We ran DFT (r2SCAN) on Ba8Ge19WSi12O72 (Pm, no. 6) and found that its atomic volume is 13.6 A^3/atom.

We ran DFT-PBEsol on Ir9Si10 (P2_1/m, no. 11) and found that its magnetic moment is 0.00 Bohr magnetons per atom.

We ran DFT (r2SCAN) on MnCo10Al9 (P1) and found that its crystal density is 6.33 g cm⁻³, its formation energy with respect to competing phases is 72 meV/atom, its atomisation energy per atom is 4.57 eV per atom and its Fermi-level density of states is 0.34 per eV per atom.

When Ca2PaN3 (C2/c, no. 15) is calculated with DFT (r2SCAN), the compression modulus is 131 GPa.

When the (110) surface of ZrZn3 (Pm-3m, no. 221) is calculated with DFT (r2SCAN), the surface formation energy is 1.64 J m⁻².

When CsInS2 (C2/c) is calculated with hybrid DFT (HSE06), the magnetic moment is 0.00 Bohr magnetons per atom.

We ran r²SCAN+rVV10 on the (0001) surface of Mg2RuCl6 (R-3, no. 148) and found that its surface formation energy is 0.11 J m⁻².

When Sr2Zn3O5 (Immm, no. 71) is calculated with hybrid DFT (HSE06), the calculated minimum direct band gap is 2.63 eV, the calculated band gap with SOC is 2.00 eV, the crystal density is 5.78 g cm⁻³ and the formation energy with respect to competing phases is 95 meV/atom.

We ran DFT (r2SCAN) on KCr20S32 (Cm, no. 8) and found that its atomic volume is 20.6 A^3/atom.

We ran DFT (r2SCAN) on Lu2NiSb2 (P-4m2, no. 115) and found that its magnetic moment is 0.00 Bohr magnetons per atom.

We ran hybrid DFT (HSE06) on VO2F (Pcca) and found that its calculated minimum direct band gap is 2.73 eV.

We ran G0W0 with the Bethe-Salpeter equation (from r²SCAN) on brannerite-type MgV2O6 and found that its calculated G0W0+BSE optical gap is 3.49 eV, its energy of the lowest-lying direct excitonic state at the G₀W₀+BSE level is 3.51 eV and its calculated excitonic binding energy entering the optical bandgap is 1.04 eV.